{"formula": "InAlS3", "sg": "No. 155", "case": "Ge dopant on an Al site (Ge_Al), 1-in-6 replacement", "xc": "PBEsol", "remark": "doubtful", "net spin magnetic moment per cell [μ_B]": 0.206, "largest on-site spin moment [μ_B]": 0.036}
{"formula": "Sc4AlN5", "sg": "No. 166", "case": "C dopant on a N site (C_N) (site 3 of 3), 1-in-20 replacement", "xc": "LDA", "remark": "doubtful", "net spin magnetic moment per cell [μ_B]": 0.063, "largest on-site spin moment [μ_B]": 0.022}
{"formula": "Zn2NCl", "sg": "No. 156", "case": "C dopant on a N site (C_N), with 11.1% carbon and +2% equibiaxial strain parallel to (0001) in the ordered crystal's frame", "xc": "PBE+D3(BJ)", "remark": "doubtful: the moment doesn't fit the electron count, so bands are partly filled on this k-mesh", "net spin magnetic moment per cell [μ_B]": 0.556, "largest on-site spin moment [μ_B]": 0.089}
{"formula": "SiGe5N8", "sg": "No. 6", "case": "Bi dopant on a Ge site (Bi_Ge) (site 5 of 5), 1-in-10 replacement", "xc": "LDA", "remark": "doubtful", "net spin magnetic moment per cell [μ_B]": 0.132, "largest on-site spin moment [μ_B]": 0.029}
{"formula": "rhenium nitride tetrachloride (ReNCl4)", "sg": "No. 79", "case": "C dopant on a N site (C_N), 1-in-4 replacement", "xc": "rev-vdW-DF2", "remark": "doubtful", "net spin magnetic moment per cell [μ_B]": 0.342, "largest on-site spin moment [μ_B]": 0.045}
{"formula": "Cs2PdF6", "sg": "Fm-3m", "case": "Ag substituting for Pd, 1 in 4", "xc": "r2SCAN", "net spin magnetic moment per cell [μ_B]": 1, "largest on-site spin moment [μ_B]": 0.431}
{"formula": "ScAlCO", "sg": "No. 186", "case": "neutral H interstitial (H_i), simulation box of 32 atoms", "xc": "r2SCAN", "remark": "doubtful", "net spin magnetic moment per cell [μ_B]": 0.001, "largest on-site spin moment [μ_B]": 0.000}
{"formula": "scandium oxysulfide (Sc2O2S)", "sg": "No. 194", "case": "Sn dopant on a Sc site (Sn_Sc), 1-in-12 replacement", "xc": "PBEsol", "remark": "doubtful", "net spin magnetic moment per cell [μ_B]": 0.095, "largest on-site spin moment [μ_B]": 0.030}